[SCAN+rVV10] Mg2Cd3ZnSe6 [#8], neutral vacancy on the Mg sublattice (site 1 of 2), 36-atom cell, from the pure elements (remark: doubtful: it includes the strain energy of another functional's geometry): E_f = 5.38 eV
[r2SCAN] PtNi2Cu3 [Cm]: calculated electronic band gap = 0.00 eV